First-principles data

[DD-r²SCAN] α-quartz SiO2 (P3221), C on O's site next to interstitial K, in its lowest form at each charge (remark: depends on the cell's size; not checked against measurements): rate of change with pressure of E_T − E_V for the (+1/0) level = -77 meV/GPa, pressure coefficient of the energy separation from the (+1/0) level up to the CBM = 206 meV/GPa